## AgHgSbSe3 (space group Cmc21)
r2SCAN+rVV10 results
volume per atom: 26.1 Å^3/atom

## Fe8AlGe3 (space group Pmm2)
r²SCAN results
max. atomic moment: 2.82 Bohr magnetons
spontaneous magnetization: 1.51 T
magnitude of the spin polarisation of the Fermi-level density of states: 45 %
energy change from FM to the most stable non-FM ordering: 33 meV per magnetic atom